formula  space group  method  result
C₁₂H₂₄MnN₆O₈  P1̄  r²SCAN+rVV10  electrons per atom (filled shells, C 2p) 2.4; band centre from the valence band top (filled shells, C 2p) -6.73 eV; electrons per atom (filled shells, O 2p) 4.9; band centre from the valence band top (filled shells, O 2p) -5.36 eV
RbSnI₂Br  P2₁/m  r²SCAN+rVV10  electrons per atom (filled shells, Rb 4p) 6.0; band centre from the valence band top (filled shells, Rb 4p) -10.36 eV; electrons per atom (filled shells, Sn 5s) 1.9; band centre from the valence band top (filled shells, Sn 5s) -5.25 eV; electrons per atom (filled shells, Sn 5p) 1.7; electrons per atom (filled shells, I 5p) 5.4
La₃MnGa₃  C2/m  r2SCAN  electrons per atom (filled shells, Ga 4s) 1.2; band centre from the Fermi level (filled shells, Ga 4s) -5.99 eV; electrons per atom (filled shells, Ga 4p) 2.3; band centre from the Fermi level (filled shells, Ga 4p) -1.52 eV
Ba₂SmMoO₆  P1̄  r²SCAN+U  electrons per atom (filled shells, O 2p) 5.0; band centre from the valence band top (filled shells, O 2p) -3.30 eV
LaEu₂PdPt₂Pb₃  Amm2  r2SCAN  electrons per atom (filled shells, Pb 6s) 1.5; band centre from the Fermi level (filled shells, Pb 6s) -8.85 eV; electrons per atom (filled shells, Pb 6p) 2.6; band centre from the Fermi level (filled shells, Pb 6p) -2.51 eV
NiAu₂GaO₄  P3̄m1  r²SCAN+U  electrons per atom (filled shells, Ga 4p) 0.7; band centre from the Fermi level (filled shells, Ga 4p) -5.90 eV; electrons per atom (filled shells, O 2p) 5.0; band centre from the Fermi level (filled shells, O 2p) -4.60 eV
Cs₂SnW₃O₁₂  C2  r2SCAN  electrons per atom (filled shells, Cs 5p) 6.0; band centre from the valence band top (filled shells, Cs 5p) -6.04 eV; electrons per atom (filled shells, Sn 5s) 0.6; band centre from the valence band top (filled shells, Sn 5s) -6.40 eV; electrons per atom (filled shells, Sn 5p) 0.8; band centre from the valence band top (filled shells, Sn 5p) -3.85 eV
Na₂CuAuTe₂  P6̄m2  r²SCAN+rVV10  electrons per atom (filled shells, Te 5p) 4.9; band centre from the Fermi level (filled shells, Te 5p) -3.51 eV
Zr₂IrGa₂  P4/mnc  r2SCAN  electrons per atom (filled shells, Ga 4p) 2.4; band centre from the Fermi level (filled shells, Ga 4p) -2.96 eV
Ni₃Pd₁₃  Amm2  r2SCAN  electrons per atom (filled shells, Ni 3d) 8.6; band centre from the Fermi level (filled shells, Ni 3d) -2.37 eV; electrons per atom (filled shells, Pd 4d) 9.3; band centre from the Fermi level (filled shells, Pd 4d) -2.69 eV
La2Ta2O5Se2  I4/mmm  r2SCAN  electrons per atom (filled shells, La 5d) 1.4; band centre from the Fermi level (filled shells, La 5d) -5.28 eV; electrons per atom (filled shells, La 4f) 0.3; band centre from the Fermi level (filled shells, La 4f) -3.67 eV; electrons per atom (filled shells, Ta 5d) 2.7; band centre from the Fermi level (filled shells, Ta 5d) -5.61 eV
ErPtGe  Pnma  r2SCAN  electrons per atom (filled shells, Er 5d) 2.1; band centre from the Fermi level (filled shells, Er 5d) -3.04 eV; electrons per atom (filled shells, Pt 5d) 8.9; band centre from the Fermi level (filled shells, Pt 5d) -3.87 eV; electrons per atom (filled shells, Ge 4s) 1.4; band centre from the Fermi level (filled shells, Ge 4s) -9.26 eV
HfPd₂  Cmcm  r2SCAN  electrons per atom (filled shells, Hf 5d) 2.8; band centre from the Fermi level (filled shells, Hf 5d) -3.02 eV; electrons per atom (filled shells, Pd 4d) 9.2; band centre from the Fermi level (filled shells, Pd 4d) -3.64 eV
Co₂Ni₅  C2/c  r2SCAN  electrons per atom (filled shells, Co 3d) 7.7; band centre from the Fermi level (filled shells, Co 3d) -3.06 eV; electrons per atom (filled shells, Ni 3d) 8.8; band centre from the Fermi level (filled shells, Ni 3d) -2.45 eV
La₂Ag₂Al  C2/m  r2SCAN  electrons per atom (filled shells, La 5d) 2.2; band centre from the Fermi level (filled shells, La 5d) -1.66 eV; electrons per atom (filled shells, La 4f) 0.1; band centre from the Fermi level (filled shells, La 4f) -1.38 eV; electrons per atom (filled shells, Ag 4d) 9.7; band centre from the Fermi level (filled shells, Ag 4d) -5.22 eV
Rb₄Np₃PuO₁₂  C2/m  r²SCAN+U  electrons per atom (filled shells, Rb 4p) 5.9; band centre from the valence band top (filled shells, Rb 4p) -9.71 eV; electrons per atom (filled shells, Np 6d) 1.6; band centre from the valence band top (filled shells, Np 6d) -3.67 eV; electrons per atom (filled shells, Np 5f) 3.6; band centre from the valence band top (filled shells, Np 5f) -1.79 eV
La3Al2CrO9  P-3m1  r²SCAN+U  electrons per atom (filled shells, Cr 3d) 4.1; band centre from the valence band top (filled shells, Cr 3d) -2.33 eV; electrons per atom (filled shells, O 2p) 5.0; band centre from the valence band top (filled shells, O 2p) -3.26 eV
Re₂Sb₄O₁₃  P1̄  r²SCAN+rVV10  electrons per atom (filled shells, O 2p) 4.8; band centre from the valence band top (filled shells, O 2p) -3.19 eV
SrAg2Ta2O7  Immm  r2SCAN  electrons per atom (filled shells, Ag 4d) 9.9; band centre from the valence band top (filled shells, Ag 4d) -1.96 eV; electrons per atom (filled shells, Ta 5d) 2.3; band centre from the valence band top (filled shells, Ta 5d) -4.11 eV; electrons per atom (filled shells, O 2p) 5.0; band centre from the valence band top (filled shells, O 2p) -2.73 eV
K₅PdO₂I  P4/mmm  r²SCAN+rVV10  electrons per atom (filled shells, I 5p) 5.6; band centre from the valence band top (filled shells, I 5p) -4.55 eV
HfPtCu₄  F4̄3m  r2SCAN  electrons per atom (filled shells, Hf 5d) 3.3; band centre from the Fermi level (filled shells, Hf 5d) -2.90 eV; electrons per atom (filled shells, Pt 5d) 9.1; band centre from the Fermi level (filled shells, Pt 5d) -3.40 eV; electrons per atom (filled shells, Cu 3d) 9.7; band centre from the Fermi level (filled shells, Cu 3d) -3.21 eV
NaNbAs₂O₇  P1  r2SCAN  electrons per atom (filled shells, O 2p) 4.9; band centre from the valence band top (filled shells, O 2p) -2.65 eV
Ru₂NbSn  I4/mmm  r2SCAN  electrons per atom (filled shells, Ru 4d) 7.5; band centre from the Fermi level (filled shells, Ru 4d) -3.13 eV; electrons per atom (filled shells, Nb 4d) 4.0; band centre from the Fermi level (filled shells, Nb 4d) -3.71 eV; electrons per atom (filled shells, Sn 5s) 1.2; band centre from the Fermi level (filled shells, Sn 5s) -9.43 eV
Cs₃SbSe₃  P2₁3  r²SCAN+rVV10  electrons per atom (filled shells, Cs 5p) 6.0; band centre from the valence band top (filled shells, Cs 5p) -8.02 eV; electrons per atom (filled shells, Sb 5s) 1.7; band centre from the valence band top (filled shells, Sb 5s) -8.38 eV; electrons per atom (filled shells, Sb 5p) 2.8; electrons per atom (filled shells, Se 4p) 5.0